When trigonal ordered ZnS0.625Se0.375 in No. 156 is calculated with MACE-MPA-0 (machine-learned potential), the bulk elastic modulus is 64 GPa.
We ran PET-OMAD-S (machine-learned potential) on tetragonal NaHg2SI in No. 123 and found that its bulk elastic modulus is 26 GPa.
When Ga4P2SbAs in I-4 is calculated with r2SCAN+D3(BJ)-ATM, the calculated energy band gap is 1.17 eV.
When the (110) surface plane of anatase-type ZrO2 in No. 141 (d_slab = 5.6 Å) is calculated with GGA-PBE (remark: doubtful: it includes the strain energy of another functional's geometry), the surface energy per unit area is 1.36 J/m2. When ZrO2 (phase not stated) is measured, the mean surface energy is 0.6 J/m².